First-principles data

## Rb2Li2SiO4 [P-1], species: Li
r2SCAN meta-GGA results
reaction energy for loss of lithium as a solid: 3.19 eV per Li atom
relative mass loss Δm/m_0 for the first Li removal step: 2.8 %